{"formula": "indium zinc oxide (amorphous, 1 In per 3 Zn)", "case": "Zn atom (bonded to 4 O; 2.75 Å from the defect) (the higher in coupling of 2 such) at interstitial H (charge -1; as a hydroxyl; nearest metals Zn at 2.4 Å, Zn at 2.4 Å, Zn at 2.7 Å, Zn at 2.8 Å and Zn at 2.9 Å)", "xc": "HSE06 on r2SCAN geometries", "remark": "such values missed their lab check; a learned potential made the glass; it may ionize in a larger cell; metals trap two of the electrons, and in HSE06 such forms are almost never as stable as charge +1; includes a lasting rearrangement of the glass", "zinc-67 quadrupolar coupling C_Q [MHz]": 30.5}
{"formula": "amorphous In-Ga-Zn oxide (In:Ga:Zn = 2:3:1)", "case": "hydroxyl's O at interstitial H (charge +1)", "xc": "r2SCAN with a full core hole", "remark": "such values missed their lab check; a learned potential made the glass; some sites aren't minima in HSE06; some sites include a lasting rearrangement of the glass", "onset energy E_onset of the O K absorption edge at 0.25 Mb (average of the 6 sites with a first coordination shell of 3 In, 1 eV broadening, calibrated against the measured ZnO peak) [eV]": 533.37, "⟨E_onset⟩ of O K-edge XAS over the 9 sites bound to 1 In and 1 Ga (σ = 0.25 Mb, 1 eV smearing, energy scale set by the measured ZnO peak) [eV]": 533.65, "⟨E_onset⟩ of O K-edge XAS over the 3 sites bound to 1 In and 2 Ga (σ = 0.25 Mb, 1 eV smearing, energy scale set by the measured ZnO peak) [eV]": 534.13, "photon energy at which the O K-edge absorption cross-section rises to 0.25 Mb (mean of the 4 sites where the absorber is bonded to 1 In, 1 Ga and 1 Zn, 1 eV broadening, calibrated on the experimental ZnO peak) [eV]": 533.62, "O K-edge NEXAFS centroid position (528 to 548 eV, broadened by 1 eV, energy axis calibrated on the experimental ZnO peak, mean of 34 absorbing sites) [eV]": 539.46, "lowest O K-edge XAS centroid among 34 sites (528–548 eV window, 1 eV broadening, aligned to the experimental peak of ZnO) [eV]": 538.87}
{"formula": "elementary step N(CH3)2* → CH3NCH2* + H* on the Al termination of Al3Ta(110) at 8.6 nm⁻² O precoverage", "case": "1.4 nm² of surface per periodic cell", "xc": "RPBE//rev-vdW-DF2", "remark": "the surface itself rearranges; the layer rearranges into a lower form than its reference; the layer has a lower arrangement that the search missed; counts from the reactant's rearranged layer; the search may have missed a lower arrangement of the layer", "ETS − EIS, with the adsorbed reactant as initial state [eV]": 1.66}
{"formula": "amorphous mixed oxide of indium, gallium and zinc in the atomic proportions 1:1:2", "case": "O atom (bonded to 1 Ga and 3 Zn; 3.02 Å from the defect) at an O vacancy (charge 0; the missing O was bonded to 2 Ga and 1 Zn; nearest metals Zn at 1.5 Å, Ga at 1.8 Å, Ga at 2.1 Å, Zn at 3.1 Å and Zn at 3.3 Å)", "xc": "LAK on r2SCAN geometries", "remark": "such values missed their lab check; a learned potential made the glass; includes a lasting rearrangement of the glass", "¹⁷O C_Q [MHz]": 3.00}
{"formula": "AlP (F-43m) with Si on 3.12% of the Al sites (7.6×10²⁰ cm⁻³)", "case": "periodic array of neutral dopants, at the undoped r2SCAN lattice, no spin-orbit coupling", "xc": "HSE06 on r2SCAN geometries", "remark": "not checked against measurements", "εF − εc for rigid undoped-host bands at matched electron concentration [eV]": 0.363, "density of states at the Fermi energy for a rigid-band model of the pristine host with equal electron density [per eV per cm³]": 3.6e+21}
{"formula": "InP (indium(III) phosphide)", "case": "nitrogen incorporated on the phosphorus sublattice complexed with a vacancy on the phosphorus sublattice, lowest-energy state along the hop path", "xc": "r²SCAN", "remark": "a rival form or path lies close; this method missed its lab check", "lowest eigenvalue of the elastic dipole tensor in charge state -1, with the Fermi level at the VBM (positive for lattice expansion) [eV]": -24.8, "intermediate principal double-force moment of the defect (elastic dipole, positive = expansive), charge -1, Fermi level at the top of the valence band [eV]": -23.7, "largest principal value of the elastic dipole tensor in charge state -1 with the Fermi level at the VBM (positive for lattice expansion) [eV]": -13.0}
{"formula": "quartz-type germanium oxide", "case": "Au_{i} migration, path: the lowest for long-range travel along one line, charge +1", "xc": "r²SCAN", "remark": "a rival form or path lies close; not checked against measurements", "activation volume for migration (positive when the barrier increases with pressure) [Å3]": 4.2, "slope of migration energy vs. tensile biaxial strain in the (001) plane [meV/%]": -23, "min. dE_m/dε over orientations (uniaxial stress ∥ [100], tensile ε > 0) [meV/%]": -52, "upper limit over orientations of the slope of hopping barrier versus tensile strain, uniaxial loading along [100] [meV/%]": 30}
{"formula": "glassy InGaZnO4", "case": "Ga atom (bonded to 4 O; to 5 O without the defect; 2.15 Å from the defect) at an O vacancy with one H 2.3 Å away (charge -1; as H on metal; the missing O was bonded to 3 In and 1 Ga; the metals nearest to the vacant site are In at 1.9 Å, In at 1.9 Å, Ga at 2.1 Å, In at 2.6 Å and Ga at 3.6 Å)", "xc": "HSE06 on r2SCAN geometries", "remark": "such values missed their lab check; a learned potential made the glass; it may ionize in a larger cell; metals trap two of the electrons, and in HSE06 such forms are almost never as stable as charge +1", "⁷¹Ga quadrupolar coupling constant C_Q [MHz]": 21.6}
{"formula": "gallium zinc oxide (amorphous, 5 Ga per 1 Zn)", "case": "Ga atom (bonded to 4 O; to 5 O without the defect; 3.99 Å from the defect) at an O vacancy (charge +2; the missing O was bonded to 3 Ga; nearest metals Ga at 2.0 Å, Ga at 2.2 Å, Ga at 2.2 Å, Ga at 3.1 Å and Ga at 3.6 Å)", "xc": "r²SCAN", "remark": "such values missed their lab check; a learned potential made the glass", "⁷¹Ga quadrupolar coupling constant C_Q [MHz]": -26.5, "electric field gradient asymmetry parameter": 0.58}
{"formula": "bare monoclinic HfO2(-111)", "case": "reaction Zr(NMe2)4 → Zr(NMe2)3* + NMe2* (dissociative adsorption), 1.31 nm² cell", "xc": "rev-vdW-DF2//r2SCAN+rVV10", "remark": "not checked against measurements", "pre-reaction adsorption energy, negative when bound [eV]": -3.16, "reaction energy at the most stable site found, from separated reactants to product [eV]": -3.50}
{"formula": "amorphous mixed oxide of indium, gallium and zinc in the atomic proportions 5:1:3", "case": "O atom (bonded to 2 In, 1 Ga and 1 Zn; to 1 In, 1 Ga and 1 Zn without the defect; 3.60 Å from the defect) at an O vacancy holding one H (charge -1; as H on metal; the missing O was bonded to 2 In and 2 Zn; nearest metals Zn at 1.7 Å, Zn at 2.0 Å, In at 2.3 Å, In at 2.4 Å and Ga at 3.5 Å)", "xc": "r²SCAN", "remark": "such values missed their lab check; a learned potential made the glass; it may ionize in a larger cell; metals trap two of the electrons, and in HSE06 such forms are almost never as stable as charge +1; the sign means little, as η is near 1", "¹⁷O C_Q [MHz]": -3.03, "electric field gradient asymmetry parameter": 0.99}
{"formula": "reaction Sc(CH3NC(CH3)NCH2)Cp2* → ScCp2* + CH3NC(CH3)NCH2* on Sc/Si-terminated ScSi(010) (axes c < a < b)", "xc": "harmonic transition-state theory on rev-vdW-DF2", "remark": "this method missed its lab check on barriers; only an estimate, as no saddle converged", "lg(k_rev/s⁻¹) at 300 °C, site-normalised, unit coverages": 5.0}
{"formula": "surface reaction CH2CNH_ads → CH2CN_ads + H_ads on RuAl(110), Al/Ru termination", "xc": "r2SCAN+rVV10//rev-vdW-DF2", "remark": "not checked against measurements; the slab's lower magnetic state isn't used", "energy change of the surface reaction, each species adsorbed on its own [eV]": -0.20}
{"formula": "gas-phase reaction Ta(CH3)3Cl2 + PH3 → Ta(CH3)3(PH2)Cl + HCl", "xc": "ωB97X-D3(BJ)", "distance between the newly bonded Ta and P atoms in the first product [Å]": 2.52, "MBO of the newly formed Ta–P bond in product 1": 1.06, "Hirshfeld stockholder charge on the first product's tantalum atom [e]": 0.65, "length of the newly formed H–Cl bond in the second product [Å]": 1.28, "Mayer bond order of the new H-Cl bond in the second product": 0.99}
{"formula": "Al8SbAs7", "sg": "F-43m, #216", "case": "vanadium incorporated on the aluminum sublattice, ordered alloy, 16e, first shell of 3 As and 1 Sb at 2.49 Å on average, atoms exchanged with elemental reservoirs", "xc": "HSE06", "remark": "a hybrid suits this metal reservoir poorly; not checked against measurements", "midgap formation energy [eV]": 0.64, "defect charge state q (EF at midgap) [e]": 0.00, "formation energy in the 0 charge state with the Fermi level at the valence band maximum [eV]": 0.64, "formation energy in the -1 charge state with the Fermi level at the valence band maximum [eV]": 2.12}
{"formula": "AlN (aluminium nitride)", "case": "carbon incorporated on the nitrogen sublattice complexed with titanium incorporated on the aluminum sublattice, charge -1, spin 1/2, about Cs symmetry, nucleus: Al with 3 N at 1.91 to 1.92 Å and 1 C at 1.92 Å, 3.0 Å from the atom with the most spin", "xc": "HSE06", "remark": "the isotropic part lacks core polarization", "smallest-magnitude principal value of the ²⁷Al hyperfine tensor [MHz]": -3.29, "intermediate-magnitude principal value of the ²⁷Al hyperfine tensor [MHz]": -4.70, "largest-magnitude principal value of the ²⁷Al hyperfine tensor [MHz]": -5.68}